Relaxed structures from a DFT study of interstitial O near the interface of SiO2 on the polar faces of Al0.25Ga0.75N

They can include metastable forms and reference structures, such as a clean host or a free molecule. Learned potentials proposed many of the starting structures, and made any amorphous part.

A periodic cell (Al20Ga59H6N75O74Si33, charge -1, net moment 1 μB), relaxed in r2SCAN:
267
Lattice="11.4786 0 0 -0.4415 11.4701 0 0.8757 -0.6175 24.9292" pbc="T T T"
N 8.311 7.202 0.417
N 2.171 8.861 0.494
N 9.29 4.19 0.684
N 6.129 4.891 0.738
N 3.177 5.734 0.724
N 0.044 6.467 0.701
N 4.513 11.117 0.659
N 7.69 10.337 0.837
N 1.784 0.437 0.876
N 10.274 1.161 0.932
N 7.133 1.912 0.882
N 0.926 3.418 0.856
N 10.641 9.582 0.852
N 4.016 2.715 0.961
N 5.342 7.938 1.076
Ga 4.008 9.309 1.129
Ga 7.909 5.444 1.227
Ga 10.156 7.727 1.183
Ga 3.634 0.873 1.342
Ga 11.046 4.723 1.333
Ga 1.811 7.054 1.27
Ga 7.146 8.541 1.32
Al 0.941 10.092 1.306
Ga 6.702 0.095 1.369
Ga 8.914 2.421 1.401
Ga 2.675 3.997 1.434
Al 4.901 6.146 1.374
Al 9.382 10.881 1.429
Al 0.497 1.678 1.453
Ga 5.805 3.169 1.496
N 7.944 5.473 3.232
N 10.181 7.739 3.189
N 4.013 9.255 3.243
N 1.008 10.009 3.217
N 6.696 0.106 3.319
N 3.637 0.881 3.311
N 0.542 1.667 3.321
N 8.889 2.43 3.349
N 11.083 4.712 3.283
N 4.913 6.212 3.296
N 1.884 7.033 3.262
N 7.099 8.511 3.289
N 9.359 10.821 3.307
N 5.824 3.22 3.412
N 2.719 4.017 3.369
Al 5.337 8.009 3.837
Ga 10.691 9.518 3.849
Ga 1.862 0.35 3.883
Ga 10.241 1.147 3.919
Ga 4.037 2.677 3.949
Ga 0.944 3.458 3.942
Ga 9.304 4.236 3.912
Al 6.237 4.991 3.918
Al 3.173 5.768 3.912
Ga 0.077 6.507 3.858
Ga 8.435 7.239 3.891
Al 2.304 8.784 3.878
Ga 7.584 10.294 3.925
Ga 4.487 11.029 3.913
Ga 7.128 1.891 3.964
N 1.871 0.358 5.831
N 6.261 4.989 5.817
N 3.164 5.776 5.817
N 0.12 6.472 5.842
N 8.46 7.261 5.848
N 5.348 8.041 5.773
N 2.335 8.757 5.815
N 10.706 9.53 5.804
N 10.254 1.132 5.857
N 7.126 1.858 5.903
N 4.049 2.671 5.891
N 0.93 3.465 5.877
N 9.377 4.234 5.864
N 7.558 10.329 5.882
N 4.534 11.027 5.891
Ga 8.918 2.418 6.443
Al 11.119 4.719 6.44
Al 1.863 7.004 6.417
Ga 10.239 7.76 6.446
Al 4.078 9.27 6.443
Ga 0.992 10.044 6.446
Ga 9.367 10.8 6.435
Al 6.701 0.106 6.479
Ga 3.64 0.859 6.471
Ga 0.551 1.643 6.46
Ga 5.835 3.205 6.485
Ga 2.719 3.98 6.453
Ga 8.018 5.48 6.508
Ga 4.947 6.267 6.495
Ga 7.108 8.521 6.484
N 11.139 4.689 8.326
N 1.888 6.978 8.323
N 6.715 0.124 8.376
N 3.631 0.903 8.431
N 0.605 1.596 8.404
N 8.933 2.401 8.364
N 5.822 3.241 8.44
N 2.772 3.937 8.391
N 10.229 7.786 8.393
N 4.131 9.243 8.368
N 1.021 10.105 8.421
N 9.391 10.787 8.371
N 7.993 5.458 8.46
N 5.015 6.259 8.501
N 7.085 8.494 8.456
Al 4.077 2.692 8.941
Ga 0.077 6.486 8.929
Ga 2.338 8.771 8.924
Al 1.916 0.387 9.019
Ga 10.265 1.119 8.958
Ga 7.167 1.923 9.017
Ga 0.992 3.412 9.014
Ga 9.375 4.181 9.004
Ga 3.231 5.702 9.039
Ga 10.723 9.551 9.049
Ga 7.612 10.296 8.987
Ga 4.52 11.054 9.023
Al 6.284 4.963 9.124
Ga 8.469 7.255 9.09
Al 5.379 8.021 9.153
N 4.065 2.735 10.783
N 0.123 6.511 10.845
N 10.28 1.132 10.861
N 9.415 4.111 10.915
N 2.327 8.704 10.88
N 7.664 10.302 10.902
N 1.965 0.402 10.968
N 7.238 1.926 10.964
N 0.976 3.327 10.953
N 3.176 5.736 11.038
N 8.507 7.254 11.03
N 10.778 9.589 11.044
N 4.513 11.032 11.014
N 6.31 4.935 11.075
Al 1.84 6.963 11.219
N 5.318 8.085 11.152
Ga 6.772 0.127 11.519
Ga 3.78 1.002 11.484
Al 0.534 1.567 11.521
Al 9.003 2.378 11.546
Ga 11.182 4.688 11.485
Ga 1.117 10.071 11.488
Ga 9.401 10.849 11.523
Ga 5.807 3.095 11.579
Ga 2.723 3.897 11.66
Ga 8.151 5.419 11.653
Ga 10.295 7.752 11.726
Ga 7.196 8.553 11.675
Al 3.924 9.348 11.696
Ga 4.974 6.211 11.796
O 5.116 1.996 13.031
O 11.749 1.011 13.148
O 9.314 2.14 13.236
H 2.767 3.735 13.174
O 11.48 5.162 13.209
H 10.527 7.878 13.235
O 2.816 9.754 13.159
O 7.002 -0.058 13.28
O 8.788 5.306 13.34
O 7.579 8.924 13.434
O 5.12 5.893 13.599
O 9.157 11.046 13.663
Si 10.333 1.108 13.926
Si 7.581 10.422 14.012
Si 10.18 5.251 14.147
O 3.506 7.657 14.467
Si 5.305 2.28 14.639
O 6.507 3.401 14.731
Si 3.211 9.225 14.689
Si 4.28 6.3 14.919
O 4.596 9.996 14.931
O 10.248 3.985 15.141
O 3.853 2.745 15.179
O 3.075 5.238 15.201
O 10.229 6.541 15.152
O 5.709 1.013 15.541
O 10.679 1.456 15.463
O 1.245 3.212 15.58
O 7.103 10.536 15.555
Si 2.76 3.762 15.795
Si 11.164 2.952 15.948
O 7.878 5.589 15.856
O 2.163 9.343 15.907
Si 5.54 10.926 15.859
Si 7.247 4.07 16.024
O 5.163 6.545 16.294
Si 9.087 6.652 16.275
O 8.838 8.254 16.536
O 8.268 3.011 16.691
O 11.234 9.458 16.716
O 6.043 4.245 17.1
Si 1.278 9.23 17.284
O 5.12 10.566 17.349
O 2.935 3.843 17.37
Si 9.753 9.318 17.379
O 10.754 3.1 17.516
Si 5.703 5.736 17.64
O 8.964 10.723 17.594
O 9.601 6.121 17.713
Si 9.203 2.969 18.027
O 1.396 7.831 18.141
O 1.761 10.424 18.266
O 7.046 6.246 18.45
O 4.494 5.587 18.682
O 9.051 1.58 18.796
Si 3.255 4.539 18.771
Si 8.793 0.002 18.922
Si 8.555 5.752 18.899
O 10.09 8.847 18.894
Si 5.246 10.888 18.931
O 8.691 4.136 19.04
O 7.245 -0.25 19.164
O 4.859 0.803 19.182
O 1.98 5.417 19.223
Si 1.659 6.98 19.543
O 3.637 3.28 19.685
O 4.814 9.561 19.708
Si 1.707 10.832 19.859
O 2.415 0.964 20.008
Si 3.846 1.727 20.056
O 9.065 6.465 20.241
Si 10.268 9.781 20.224
O 9.112 10.899 20.234
O 2.936 7.579 20.314
O 11.661 10.554 20.326
O 11.762 6.859 20.454
O 2.712 10.039 20.791
Si 3.934 8.781 20.9
Si 10.293 7.088 21.105
O 5.423 7.796 21.297
O 10.125 8.673 21.369
O 4.508 1.898 21.513
O 5.778 -0.357 22.14
Si 5.26 1.076 22.639
O 10.013 6.45 22.6
O 3.704 8.81 22.604
Si 5.809 7.324 22.777
O 7.205 6.375 23.043
O 5.207 4.054 23.299
O 11.376 4.289 23.276
O 1.479 7.324 23.258
O 10.075 1.948 23.394
O 8.653 4.154 23.393
O 2.627 4.634 23.389
O 1.463 0.934 23.527
O 6.433 1.857 23.451
O 4.561 6.513 23.454
O 8.628 8.38 23.478
O 8.071 -0.569 23.583
Si 8.733 6.783 23.56
Si 2.557 8.437 23.637
Ga 5.9 10.299 23.639
O 10.229 10.397 23.62
O 4.051 0.601 23.707
Ga 6.91 3.673 23.734
Ga 1.098 5.582 23.67
O 1.765 9.883 23.724
Si 10.092 3.5 23.794
Si 4.094 5.032 23.846
Ga 11.187 0.635 23.873
O 6.016 8.514 23.862
Si 2.612 -0.048 24.033
Si 8.762 9.875 23.987
H 7.95 1.256 24.786
H 1.843 2.796 24.76
H 11.48 9.082 24.762
H 4.968 2.137 24.875

A periodic cell (Al20Ga59H6N75O74Si33, charge -1, net moment 1 μB), relaxed in r2SCAN:
267
Lattice="11.4786 0 0 -0.4415 11.4701 0 0.8757 -0.6175 24.9292" pbc="T T T"
N 2.317 8.825 0.432
N 8.472 7.196 0.466
N 9.402 4.171 0.684
N 6.241 4.874 0.747
N 3.303 5.714 0.712
N 0.17 6.45 0.707
N 4.622 11.13 0.65
N 10.767 9.569 0.838
N 7.788 10.337 0.838
N 1.881 0.403 0.86
N 10.373 1.137 0.929
N 7.234 1.902 0.883
N 1.033 3.39 0.855
N 4.128 2.699 0.972
Ga 4.173 9.27 1.094
Ga 10.29 7.714 1.222
Ga 11.156 4.704 1.346
Ga 8.018 5.424 1.254
Ga 1.946 7.036 1.276
N 5.46 7.921 1.326
Al 1.077 10.049 1.291
Ga 6.8 0.088 1.4
Ga 3.735 0.856 1.364
Ga 9.017 2.404 1.414
Ga 2.786 3.982 1.442
Al 5.028 6.159 1.413
Ga 7.231 8.527 1.361
Al 9.488 10.857 1.441
Al 0.597 1.649 1.459
Ga 5.911 3.162 1.519
N 8.035 5.453 3.249
N 10.293 7.717 3.208
N 4.053 9.297 3.249
N 1.092 9.986 3.207
N 6.787 0.087 3.338
N 3.717 0.875 3.321
N 0.629 1.643 3.324
N 11.172 4.692 3.291
N 4.984 6.111 3.333
N 1.986 7.014 3.264
N 7.264 8.518 3.325
N 9.457 10.809 3.315
N 8.981 2.41 3.359
N 5.918 3.188 3.43
N 2.794 3.992 3.376
Al 5.421 7.988 3.546
Ga 1.948 0.325 3.889
Ga 10.332 1.127 3.936
Ga 9.392 4.218 3.928
Al 6.32 4.961 3.946
Al 3.263 5.736 3.936
Ga 0.18 6.487 3.873
Ga 8.537 7.223 3.917
Al 2.392 8.774 3.889
Ga 10.782 9.502 3.862
Ga 4.566 11.016 3.931
Ga 7.218 1.868 3.985
Ga 4.122 2.664 3.962
Ga 1.028 3.432 3.953
Ga 7.684 10.281 3.955
N 5.421 8.025 5.712
N 1.939 0.341 5.838
N 6.342 4.963 5.841
N 3.223 5.753 5.837
N 2.396 8.736 5.827
N 10.777 9.513 5.818
N 10.325 1.114 5.876
N 7.2 1.842 5.923
N 4.118 2.655 5.906
N 0.996 3.443 5.889
N 9.45 4.213 5.881
N 0.19 6.451 5.857
N 8.541 7.236 5.872
N 7.635 10.322 5.909
N 4.606 11.021 5.907
Al 1.928 6.985 6.43
Al 4.163 9.24 6.405
Al 6.77 0.09 6.495
Ga 3.705 0.84 6.483
Ga 0.621 1.623 6.479
Ga 8.989 2.4 6.463
Ga 5.904 3.189 6.501
Ga 2.783 3.961 6.466
Al 11.188 4.699 6.457
Ga 8.089 5.462 6.527
Ga 5.024 6.276 6.455
Ga 10.31 7.743 6.464
Ga 7.154 8.496 6.453
Ga 1.061 10.029 6.457
Ga 9.439 10.781 6.46
N 11.189 4.668 8.347
N 1.932 6.961 8.34
N 6.768 0.11 8.396
N 3.675 0.886 8.446
N 0.655 1.58 8.428
N 8.985 2.386 8.388
N 2.814 3.917 8.405
N 10.287 7.772 8.417
N 4.189 9.229 8.352
N 1.073 10.096 8.43
N 9.451 10.769 8.402
N 5.871 3.225 8.46
N 8.045 5.441 8.485
N 5.07 6.246 8.49
N 7.14 8.478 8.453
Al 4.122 2.675 8.945
Ga 0.122 6.463 8.946
Ga 2.396 8.765 8.904
Al 1.961 0.369 9.049
Ga 10.317 1.104 8.98
Ga 7.215 1.909 9.029
Ga 1.038 3.393 9.043
Ga 9.424 4.166 9.027
Ga 3.29 5.686 9.02
Ga 7.663 10.274 8.99
Ga 4.566 11.035 9.014
Al 6.324 4.955 9.129
Ga 8.518 7.244 9.096
Al 5.431 8.006 9.131
Ga 10.789 9.535 9.076
N 4.09 2.726 10.786
N 2.372 8.69 10.849
N 10.308 1.12 10.889
N 9.442 4.102 10.942
N 0.161 6.488 10.875
N 7.699 10.287 10.918
N 1.992 0.388 11.005
N 7.262 1.914 10.984
N 1 3.309 10.993
N 3.213 5.72 11.018
N 8.544 7.243 11.046
N 4.538 11.02 11.018
N 6.321 4.931 11.1
N 5.351 8.078 11.144
N 10.836 9.574 11.082
Al 1.887 6.955 11.162
Ga 6.799 0.109 11.517
Ga 3.806 0.995 11.495
Ga 11.207 4.673 11.526
Ga 9.44 10.827 11.518
Al 0.557 1.541 11.57
Al 9.025 2.368 11.565
Ga 5.826 3.082 11.578
Al 3.952 9.332 11.649
Ga 1.186 10.047 11.573
Ga 2.757 3.894 11.656
Ga 8.167 5.409 11.659
Ga 10.336 7.738 11.744
Ga 7.225 8.537 11.68
Ga 4.981 6.216 11.794
O 5.077 1.977 13.037
O 2.665 9.747 13.11
O 11.721 0.966 13.194
H 2.807 3.791 13.177
O 6.953 -0.07 13.291
O 9.307 2.129 13.261
O 11.393 5.131 13.271
H 10.537 7.85 13.259
O 8.694 5.262 13.381
O 7.538 8.908 13.453
O 4.987 6.034 13.627
O 9.097 11.033 13.755
Si 10.298 1.079 13.965
Si 7.515 10.403 14.035
Si 10.084 5.236 14.189
Si 5.21 2.271 14.642
O 3.268 7.694 14.616
Si 3.001 9.277 14.676
O 6.385 3.414 14.768
O 4.395 10.043 14.896
Si 4.138 6.358 14.957
O 3.737 2.712 15.156
O 10.148 4.001 15.228
O 10.101 6.549 15.179
O 2.999 5.228 15.251
O 10.623 1.457 15.505
O 5.62 1.014 15.563
O 6.929 10.466 15.556
O 1.151 3.235 15.677
Si 2.687 3.744 15.822
O 1.894 9.539 15.829
Si 5.384 10.91 15.838
O 7.752 5.592 15.889
Si 11.064 2.954 16.012
Si 7.118 4.079 16.063
O 5.04 6.596 16.326
Si 8.948 6.669 16.287
O 8.638 8.268 16.518
O 10.923 9.659 16.647
O 8.128 3.014 16.743
O 5.91 4.276 17.133
Si 0.967 9.383 17.17
Si 9.471 9.397 17.349
O 4.901 10.548 17.329
O 2.955 3.775 17.395
O 10.621 3.068 17.58
O 8.61 10.75 17.624
Si 5.576 5.774 17.656
O 9.463 6.181 17.745
O 1.054 7.92 17.913
Si 9.064 2.975 18.078
O 1.443 10.52 18.246
O 6.912 6.284 18.469
Si 3.119 4.606 18.75
O 4.367 5.642 18.711
O 9.875 8.917 18.848
Si 5.369 -0.455 18.874
O 8.879 1.594 18.875
Si 8.416 5.789 18.922
Si 8.469 0.043 18.956
O 4.476 0.894 19.047
O 1.809 5.529 18.984
O 8.569 4.174 19.067
O 6.892 -0.058 19.16
Si 1.36 7.055 19.284
Si 1.691 -0.382 19.77
O 3.398 3.428 19.81
O 4.438 9.738 19.762
O 2.116 1.166 19.966
O 2.594 7.809 20.003
Si 3.602 1.845 20.053
Si 9.953 9.847 20.187
O 11.189 10.879 20.175
O 8.887 6.511 20.281
O 11.556 6.88 20.281
O 8.654 10.788 20.264
Si 3.276 9.099 20.7
O 2.144 10.248 20.82
Si 10.165 7.129 21.073
O 6.147 7.387 21.35
O 10.053 8.727 21.322
O 4.406 1.853 21.445
O 5.762 -0.326 22.135
O 3.713 8.633 22.202
Si 5.259 1.129 22.59
O 10.036 6.484 22.576
Si 6.002 7.235 22.982
O 5.355 4.168 23.222
O 1.615 7.286 23.202
O 11.454 4.317 23.264
O 6.462 1.908 23.351
O 10.217 1.933 23.377
O 8.762 4.105 23.378
O 2.739 4.61 23.382
O 7.312 6.288 23.366
O 4.581 6.567 23.441
O 8.182 -0.567 23.535
O 1.541 0.83 23.48
Si 2.767 8.342 23.549
O 8.632 8.362 23.506
O 2.096 9.846 23.631
O 10.316 10.349 23.606
Ga 5.996 10.402 23.633
O 4.112 0.703 23.722
Ga 1.212 5.561 23.69
Si 8.871 6.782 23.68
Si 10.202 3.48 23.795
Ga 7.013 3.69 23.751
O 5.935 8.604 23.79
Ga 11.275 0.589 23.886
Si 4.194 5.036 23.85
Si 2.732 -0.07 24.029
Si 8.841 9.864 24.002
H 11.587 9.046 24.746
H 8.065 1.245 24.788
H 1.951 2.777 24.759
H 5.079 2.104 24.887

A periodic cell (Al20Ga59H6N75O74Si33, charge +2), relaxed in r2SCAN:
267
Lattice="11.4786 0 0 -0.4415 11.4701 0 0.8757 -0.6175 24.9292" pbc="T T T"
N 2.292 8.83 0.438
N 8.496 7.166 0.489
N 5.426 7.941 0.644
N 4.633 11.043 0.579
N 9.402 4.139 0.686
N 6.24 4.88 0.741
N 3.296 5.714 0.706
N 0.156 6.43 0.698
N 1.034 3.383 0.849
N 7.786 10.316 0.84
N 1.877 0.402 0.864
N 10.373 1.114 0.929
N 7.226 1.886 0.871
N 4.134 2.684 0.948
N 10.751 9.549 0.853
Ga 10.301 7.698 1.244
Ga 4.069 9.284 1.226
Ga 3.728 0.845 1.319
Ga 11.153 4.685 1.342
Ga 8.034 5.387 1.259
Ga 1.909 7.017 1.267
Ga 7.241 8.506 1.316
Al 1.045 10.056 1.292
Ga 6.808 0.073 1.382
Ga 9.019 2.378 1.414
Ga 2.784 3.963 1.426
Al 5.016 6.149 1.382
Al 9.49 10.843 1.449
Al 0.59 1.646 1.462
Ga 5.91 3.157 1.506
N 8.038 5.442 3.245
N 10.277 7.714 3.219
N 4.11 9.218 3.211
N 1.104 9.977 3.205
N 6.777 0.078 3.314
N 3.73 0.844 3.283
N 0.629 1.637 3.326
N 11.173 4.683 3.288
N 5.01 6.217 3.272
N 1.974 7.007 3.253
N 7.161 8.476 3.256
N 9.445 10.786 3.319
N 8.978 2.396 3.357
N 5.913 3.198 3.415
N 2.812 3.992 3.358
Ga 1.95 0.321 3.886
Ga 10.329 1.116 3.942
Ga 4.124 2.648 3.95
Ga 9.397 4.202 3.931
Al 6.324 4.97 3.926
Al 3.263 5.743 3.911
Ga 0.167 6.474 3.881
Ga 8.52 7.212 3.9
Al 5.427 7.982 3.873
Al 2.381 8.753 3.887
Ga 10.786 9.494 3.873
Ga 7.668 10.264 3.932
Ga 4.574 11.014 3.929
Ga 7.215 1.87 3.979
Ga 1.034 3.429 3.952
N 1.942 0.337 5.831
N 6.328 4.971 5.822
N 3.236 5.755 5.814
N 5.418 8.025 5.783
N 2.409 8.737 5.814
N 10.78 9.51 5.822
N 10.323 1.108 5.877
N 7.195 1.834 5.913
N 4.117 2.646 5.889
N 0.999 3.442 5.885
N 9.446 4.212 5.881
N 0.19 6.451 5.858
N 8.528 7.244 5.856
N 7.628 10.304 5.886
N 4.602 11.004 5.89
Al 1.932 6.982 6.428
Al 6.768 0.083 6.494
Ga 3.703 0.838 6.488
Ga 0.622 1.62 6.482
Ga 8.985 2.395 6.466
Ga 5.9 3.183 6.493
Ga 2.787 3.957 6.459
Al 11.189 4.696 6.46
Ga 8.083 5.46 6.52
Ga 5.013 6.245 6.508
Ga 10.309 7.741 6.467
Ga 7.178 8.502 6.506
Al 4.144 9.252 6.462
Ga 1.062 10.029 6.467
Ga 9.437 10.776 6.461
N 1.934 6.964 8.334
N 6.767 0.104 8.392
N 3.678 0.886 8.443
N 0.656 1.577 8.428
N 8.983 2.384 8.389
N 5.87 3.225 8.45
N 2.815 3.921 8.399
N 11.189 4.673 8.351
N 10.284 7.777 8.423
N 4.183 9.231 8.377
N 1.073 10.096 8.435
N 9.446 10.767 8.401
N 8.041 5.445 8.478
N 5.065 6.246 8.506
N 7.139 8.48 8.475
Al 4.122 2.673 8.95
Ga 2.386 8.762 8.937
Ga 10.318 1.101 8.99
Ga 7.212 1.906 9.034
Ga 1.04 3.388 9.04
Ga 9.423 4.166 9.025
Ga 3.279 5.687 9.04
Ga 0.131 6.466 8.95
Ga 7.668 10.283 9.019
Ga 4.564 11.042 9.041
Al 1.966 0.37 9.066
Al 6.322 4.948 9.139
Ga 8.523 7.241 9.109
Ga 10.791 9.542 9.097
Al 5.425 8.008 9.164
N 4.082 2.737 10.79
N 10.302 1.121 10.893
N 9.443 4.104 10.942
N 0.152 6.504 10.883
N 2.366 8.693 10.873
N 7.701 10.292 10.936
N 1.998 0.4 11.015
N 7.256 1.917 10.985
N 0.987 3.315 10.991
N 3.204 5.725 11.03
N 4.534 11.028 11.029
N 6.319 4.931 11.103
N 8.537 7.249 11.058
N 10.837 9.592 11.11
Al 1.881 6.965 11.215
N 5.347 8.082 11.158
Ga 6.79 0.115 11.535
Ga 3.809 1.009 11.54
Ga 11.204 4.681 11.531
Al 0.553 1.54 11.581
Al 9.016 2.367 11.58
Ga 5.821 3.084 11.595
Ga 2.752 3.9 11.649
Ga 1.197 10.067 11.625
Ga 9.431 10.838 11.584
Ga 8.147 5.415 11.668
Ga 10.329 7.75 11.741
Ga 7.211 8.548 11.708
Al 3.946 9.345 11.676
Ga 4.976 6.222 11.815
O 5.063 1.964 13.031
O 2.647 9.789 13.116
O 11.714 0.948 13.193
H 2.745 3.786 13.179
O 6.95 -0.063 13.302
O 9.318 2.14 13.267
O 11.397 5.148 13.268
H 10.487 7.868 13.274
O 8.712 5.233 13.372
O 7.534 8.918 13.471
O 4.994 6.022 13.632
O 9.09 11.04 13.746
Si 10.301 1.086 13.982
Si 7.502 10.413 14.064
Si 10.099 5.234 14.206
Si 5.197 2.275 14.647
O 3.27 7.707 14.552
Si 2.998 9.289 14.682
O 6.381 3.412 14.752
O 4.398 10.044 14.889
Si 4.126 6.37 14.951
O 3.722 2.74 15.123
O 10.163 4.01 15.24
O 2.974 5.248 15.221
O 10.091 6.567 15.159
O 10.627 1.463 15.514
O 5.591 1.019 15.569
O 6.914 10.484 15.578
O 1.151 3.242 15.691
Si 2.682 3.767 15.818
O 1.901 9.538 15.838
O 7.751 5.602 15.856
Si 5.36 10.917 15.858
Si 11.071 2.955 16.037
Si 7.113 4.087 16.049
O 5.016 6.614 16.323
Si 8.935 6.683 16.282
O 8.639 8.281 16.507
O 8.128 3.027 16.728
O 10.931 9.652 16.657
O 5.908 4.301 17.115
Si 0.976 9.391 17.182
O 4.853 10.554 17.34
O 2.982 3.812 17.381
Si 9.477 9.399 17.355
O 10.611 3.071 17.594
Si 5.573 5.794 17.65
O 8.623 10.755 17.625
O 9.456 6.185 17.733
O 1.087 7.933 17.927
Si 9.047 2.978 18.076
O 1.442 10.529 18.26
O 6.912 6.306 18.464
Si 3.13 4.628 18.747
O 4.382 5.661 18.724
Si 5.357 -0.46 18.89
O 8.85 1.599 18.87
Si 8.413 5.79 18.915
O 9.866 8.91 18.856
Si 8.462 0.045 18.95
O 1.822 5.546 18.994
O 6.887 -0.081 19.148
O 4.474 0.891 19.101
O 8.549 4.178 19.06
Si 1.381 7.071 19.293
Si 1.678 -0.372 19.779
O 3.395 3.441 19.799
O 4.438 9.734 19.794
O 2.081 1.185 19.96
Si 3.564 1.859 20.049
O 2.594 7.818 20.063
Si 9.935 9.846 20.191
O 11.188 10.855 20.208
O 8.893 6.493 20.288
O 11.567 6.907 20.277
O 8.647 10.8 20.267
Si 3.266 9.122 20.734
O 2.152 10.289 20.845
Si 10.172 7.136 21.046
O 9.998 8.722 21.337
O 4.316 1.889 21.483
O 6.348 8.373 21.753
O 5.766 -0.283 22.084
O 3.655 8.686 22.278
Si 5.21 1.15 22.563
O 10.12 6.474 22.569
O 6.159 8.613 23.072
O 5.361 4.159 23.244
O 1.546 7.301 23.235
O 11.476 4.253 23.28
O 2.751 4.699 23.326
O 6.429 1.886 23.361
O 10.18 1.881 23.397
O 8.78 4.071 23.378
O 7.432 6.203 23.368
O 1.541 0.884 23.501
O 4.711 6.584 23.488
O 7.765 10.859 23.527
O 8.637 8.305 23.579
Si 2.661 8.389 23.551
O 10.343 10.313 23.616
Ga 6 10.532 23.598
O 4.121 0.63 23.726
Ga 7.03 3.662 23.723
Ga 1.178 5.557 23.666
Si 8.983 6.726 23.682
O 1.956 9.86 23.674
Si 10.21 3.431 23.795
Si 4.199 5.046 23.837
Ga 11.281 0.566 23.875
Si 6.182 7.096 23.853
Si 2.7 -0.062 24.032
Si 8.875 9.832 24.002
H 8.085 1.249 24.775
H 1.932 2.749 24.752
H 11.574 9.027 24.761
H 5.099 2.104 24.863
